Calculated properties

With DFT (r2SCAN), we obtain for Al₃GaO₁₂Y₄ (P1̄, no. 2) an average volume per atom of 10.4 Å³/atom.